DFT results

crystal  system  method  remark  binding energy of the Sn 3d5/2 photoemission line (zero at the Fermi level, calibrated using one measured line) [eV]
clean (111) surface of aluminum  Sn atom (bonded to 2 N, and to Al of the surface) of intact adsorbed Sn(NMe2)4, 0.91 nm⁻² coverage  RPBE ΔSCF on r2SCAN+rVV10 geometries  its lab check passed, but had no case like this; partly dissociated, with a bond stretched by over 18%; its calibration, in a metal, may not carry over; at best metastable, as a reacted form is lower  485.28